| formula | space group | system | observed | method | remark | result |
|---|---|---|---|---|---|---|
| orthorhombic ordered Zr₀.₅Ti₀.₅O₂ | #31 | ε_biax = -1.5% in the (001) plane, all other strains zero | - | DFT (PBE) | - | direction-averaged hole mass mh (harmonic mean) 2.112 m₀; strain energy Es 8.570 meV per atom; direction-averaged in-plane stress σip (positive for tension) -7.481 GPa |
| orthorhombic Pb₃Zr₂TiO₉ | #38 | biaxial ε∥ = -1.5%, (100) plane | - | r2SCAN+rVV10 | - | direction-averaged hole mass mh (harmonic mean) 0.571 m₀; strain energy Es 4.735 meV per atom; direction-averaged in-plane stress σip (positive for tension) -3.842 GPa |
| SnCSi2O8 | C2 | -2.25% biaxial strain in the (001) plane, other dimensions held | - | DFT (PBEsol) | - | direction-averaged hole mass mh (harmonic mean) 3.265 m₀ |
| tetragonal ordered Sn₀.₅Si₀.₅O₂ | #113 | - | - | GLLB-SC | - | direction-averaged hole mass mh (harmonic mean) 1.942 m₀ |
| trigonal Y₃Sc₂InN₆ | #156 | - | - | DFT (PBEsol) | - | direction-averaged hole mass mh (harmonic mean) 0.423 m₀ |
| orthorhombic ordered SnS₁.₅Se₀.₅ | #46 | biaxial ε∥ = +2%, (001) plane | - | PBE+D3 | doubtful | direction-averaged hole mass mh (harmonic mean) 0.780 m₀ |
| monoclinic Cd₄SbB₃O₁₀ | #8 | - | - | DFT (PBE) | - | direction-averaged hole mass mh (harmonic mean) 2.631 m₀ |
| rhombohedral MnSbS₃ | #148 | biaxial ε∥ = -1.6%, (0001) plane | - | rVV10 | - | direction-averaged hole mass mh (harmonic mean) 1.425 m₀; largest on-site spin moment 2.458 Bohr magnetons; strain energy Es 4.813 meV per atom; direction-averaged in-plane stress σip (positive for tension) -2.335 GPa |
| GeSnSe4 | - | sheet | - | DFT-LDA | doubtful: the gap is so narrow that the bands may be inverted | direction-averaged hole mass mh (harmonic mean) 0.352 m₀ |
| orthorhombic MgSiN2 | Pna21 | +3% uniaxial strain along [100] | - | DFT (PBEsol) | - | direction-averaged hole mass mh (harmonic mean) 1.394 m₀; strain energy Es 7.033 meV per atom; uniaxial stress σ (positive in tension) 7.255 GPa |
| hexagonal Be₂LuN₂Cl | #187 | - | - | DFT (PBEsol) | doubtful | direction-averaged hole mass mh (harmonic mean) 1.087 m₀ |
| TiSiO4 | C2 | +0.5% biaxial strain in the (100) plane | - | DFT (PBE) | - | direction-averaged hole mass mh (harmonic mean) 1.633 m₀ |
| rhombohedral ordered Hf₀.₄Ti₀.₆O₂ | #166 | - | - | RPBE | - | direction-averaged hole mass mh (harmonic mean) 0.691 m₀ |
| trigonal LaScO₃ | #156 | - | - | WC | - | direction-averaged hole mass mh (harmonic mean) 1.996 m₀ |
| trigonal Sr₂HfSnS₆ | #164 | - | - | mBJ | - | direction-averaged hole mass mh (harmonic mean) 0.712 m₀ |
| orthorhombic BaPbZr₂O₆ | #25 | biaxial ε∥ = +2%, (001) plane | - | r2SCAN meta-GGA | doubtful | direction-averaged hole mass mh (harmonic mean) 1.682 m₀ |
| yavapaiite-type BaGeP2O8 | C2/m | -1% uniaxial strain along [100] | - | DFT (PBE) | doubtful | direction-averaged hole mass mh (harmonic mean) 2.240 m₀ |
| monoclinic ordered Sc₀.₅In₀.₅N | #12 | biaxial ε∥ = +1.5%, (001) plane | - | r2SCAN meta-GGA | doubtful | direction-averaged hole mass mh (harmonic mean) 0.706 m₀ |
| monoclinic SiBr₄ | #14 | uniaxial strain ∥ [001]: +1.5% | - | r2SCAN+D3(BJ) | - | direction-averaged hole mass mh (harmonic mean) 2.334 m₀ |
| GeBr4 | P-43m | +4.5% biaxial strain in the (001) plane, other dimensions held | - | rev-vdW-DF2 | doubtful | direction-averaged hole mass mh (harmonic mean) 2.529 m₀ |
| Al6Se5S | - | sheet | - | SCAN | doubtful | direction-averaged hole mass mh (harmonic mean) 2.529 m₀ |
| HgZnS2 | P63mc | - | - | r2SCAN meta-GGA | - | direction-averaged hole mass mh (harmonic mean) 0.282 m₀ |
| trigonal TiO₂ | #152 | - | TiO2 (anatase, I41/amd): hole mass = 0.8 m_e | rSCAN | doubtful | direction-averaged hole mass mh (harmonic mean) 1.710 m₀ |
| cubic BaSnO₃ | #221 | - | - | revPBE | doubtful | direction-averaged hole mass mh (harmonic mean) 1.040 m₀ |